First-principles data

CaFeF6 (R-3) by r2SCAN -> spin polarization near EF 100 %, maximum spin magnetic moment on a single atom 3.390 Bohr magnetons